DFT results

HSE06@PBE gives K2Se3 [Cmc21] ((010) in-plane biaxial strain of -3%, no out-of-plane cell relaxation) a calculated minimum vertical band gap of 1.373 eV.
PBEsol gives Na2AuNbO4 [P-6m2] a cell volume per atom of 14.7 A^3/atom.
PBE gives a sheet of MoSe2 (on the lattice of MoS2) a calculated electronic band gap of 1.37 eV.
r2SCAN gives Rb2Co2Si2O7 [P-31m] a largest atomic spin magnetic moment of 2.710 Bohr magnetons.
r2SCAN predicts that Mg2SnSiN4 [C2] ((001)-plane biaxial strain: +1.2%) has a lattice parameter a of 10.19 angstrom, a lattice constant b of 4.758 angstrom, a cell length c of 9.186 angstrom, a ρ_calc of 4.237 g/cm3, an average nearest-neighbor distance of 1.899 angstrom and a smallest first-neighbour distance of magnesium of 2.069 angstrom.
PBE predicts that In2PtBi2 [C2/c] ((001)-plane biaxial strain: +2.4%) has a cell volume per atom of 26.9 A^3/atom.
PBEsol predicts that rhombohedral Sb (uniaxial strain ∥ [11-20]: +1%) (remark: doubtful) has a near-Fermi-level density of states (DOS, window half-width ≈ 0.2 eV) of 0.085 states/eV per atom.
PBEsol gives ordered In0.5Al0.5N [P3m1] (remark: doubtful) a direction-averaged optical dielectric constant of 6.411 and a mean long-wavelength refractive index of 2.532.